Calculated properties

A neutral Ag-on-Al antisite (next to 2 Ag and 10 Al) in Ag5Al7 (space group P2/m) (24-atom cell) was studied in PBEsol, where its density of states within about 0.4 eV of the Fermi energy equals 0.326 states/eV per atom.